Task: estimate the PBEsol result for tetragonal CsAgF2 in P4/mmm, tetragonal.
Answer: wavenumber of the lowest-lying optical phonon at the Brillouin zone centre (negative if imaginary) -172.2 1/cm, ⟨ε∞⟩ 3.212 and n∞ (orientational average) 1.792

Task: estimate the GW (G0W0 from PBE) result for tetragonal PbTiO3 in P4mm, tetragonal (-2% (001) biaxial strain).
Answer: computed VBM–CBM gap 3.58 eV

Task: estimate the PBE result for orthorhombic ordered Ta0.5Nb0.5P in Pmm2, orthorhombic (ordering with Pmm2 symmetry, 25% of pairs unlike).
Answer: computed VBM–CBM gap 0.00 eV

Task: estimate the PET-OMat-S (machine-learned potential) result for trigonal Ga5InAs6 in P3m1, trigonal (remark: without LO-TO splitting).
Answer: ω_max(Γ) 258 1/cm

Q: What does PBE give for rhombohedral Sc2InAlO6 in R3, rhombohedral?
A: The enthalpy of formation is -2.86 eV per atom.

Q: What does GW (G0W0 from PBEsol) give for cubic Zr3SiO8 in P-43m, cubic?
A: The computed VBM–CBM gap is 5.73 eV.

Q: What does optB88-vdW give for hexagonal NaNbSe2 in P6_3/mmc, hexagonal?
A: The G_Hill is 42.61 GPa, the Young's modulus (Voigt–Reuss–Hill average) is 105.5 GPa, the elastic modulus C11 is 130.8 GPa, the elastic modulus C12 is 42.65 GPa and the elastic modulus C13 is 36.63 GPa.

Q: What does vdW-DF give for ScAlO3 in R32 (remark: doubtful)?
A: The hole effective mass mh* harmonically averaged over directions is 1.797 m_e.